bare m-HfO2(001) surface, F atom (bonded to 2 Hf of the surface; F-surface Hf 2.08 to 2.16 Å) of reacted hexafluorobutadiene (split into C4F4 (on Hf and O) and 2 × F (on Hf)), coverage 0.95 per nm² by r2SCAN ΔSCF on r2SCAN+rVV10 geometries (remark: its lab check passed, but had no case like this; the surface is metastable, as it has a lower form; other products may be lower) -> core-level F 1s binding energy (from the vacuum level of the adsorbate-free surface, calibrated to one measured line) 690.24 eV